First-principles data

Compound	Space group	System	Theory	Computed VBM–CBM gap [eV]
ordered Zr0.75Ti0.25O2	P-43m	-0.8% biaxial strain in the (001) plane	LDA	3.33
NbSi2C3	I-4m2	-	HSE	0.00
ScZrRu2	P4/mmm	-	r2SCAN+rVV10	0.00
Sr2FeO2F2	I4/mmm	-2.4% uniaxial strain along [110]	TM	0.00